First-principles data

compound	symmetry	system	functional	result	experiment
aragonite-type PbCO3(001) surface	-	film 4.3 angstroms in thickness	HSE06@PBE	calculated minimum vertical band gap 5.076 eV	bulk PbCO3 (Pnma): band gap 4.4 eV
VTaC2	R-3m	-	AM05	density of states within about 0.4 eV of the Fermi energy 0.406 states/eV per atom	-